DFT results

formula; space group; case; method; remark; DOS within ~0.2 eV of E_F [states/eV per atom]
InCuAgHf (1 1 0); F-43m; 13.8-Å-thick slab; optB88-vdW; doubtful: the cells may differ in a second way, such as a distortion that only some of them made, so their differences needn't come from the stated change; 0.438
AlAg2 (1 0 0); C2/m; 19.8-Å-thick slab; r²SCAN; -; 0.265
MoZr2B6 (10-10); P6/mmm; 18.6-Å-thick slab; r²SCAN; -; 0.389
MgRh3In2; P-3m1; -; HISS; -; 0.193